Computed values

crystal & system & theory & remark & result \\
\hline
Al segregated at the Σ9 (114)[1$\bar{1}$0] symmetric tilt grain boundary in bcc W & 1 solute atom per 0.85 nm² & r²SCAN & this method missed its lab check & segregation energy from a substitutional site in bulk W (negative if bound) (most stable site) -0.74 eV \\
Zn/Ge co-substituted GaN in the layered hexagonal phase, kept flat, with cation-site fractions of 4.17% and 4.17%, respectively & cell and ions relaxed to zero stress, single Ga$_{44}$Zn$_2$Ge$_2$N$_{48}$ SQS cell & LDA & the same calculation in HSE06 missed its lab check & theoretical band gap (counting any defect levels) 1.57 eV \\